Bi3 Po4 in R-3m, #166 by r²SCAN+rVV10 => formation energy -0.10 eV/atom
Al1 N3 Si1 Sr1 in Cc, #9 by r²SCAN+rVV10 => formation energy -1.53 eV/atom
Ge1 K4 Te4 in P-43n, #218 by r²SCAN+rVV10 => formation energy -0.96 eV/atom
Cs3PtGa2Sb3 in P-62m by HSE06+D3 => formation energy -0.41 eV/atom
Co3 Ge5 Li3 Ni2 Ti5 in I-4m2, #119 by r²SCAN => formation energy -0.58 eV/atom
In4Ta4MoSe10 in R3m by rev-vdW-DF2 => formation energy -0.65 eV/atom
NbVTcRu in F-43m by PBEsol => formation energy -0.25 eV/atom
Na4Ag2O in I4/mmm by r²SCAN => formation energy -0.48 eV/atom
sodium aluminum tetrafluoride in Cmcm, #63 by r²SCAN => formation energy -3.63 eV/atom
Pt3 S4 Tl2 in Fddd, #70 by r²SCAN => formation energy -0.45 eV/atom
ordered Hf0.25Ti0.75O2 in P2, #3 by HSE06 => formation energy -3.28 eV/atom
Dy1 Mg2 Rh3 in P-3m1, #164 by r²SCAN => formation energy -0.67 eV/atom
I1 Sn1 Y1 in P4/nmm, #129 by r²SCAN => formation energy -1.03 eV/atom
CrB-type niobium monoboride by r²SCAN => formation energy -0.86 eV/atom
In1 S2 Y3 in P63/mmc, #194 by r²SCAN => formation energy -1.69 eV/atom
K2SnH6 in Fm-3m by r²SCAN => formation energy -0.05 eV/atom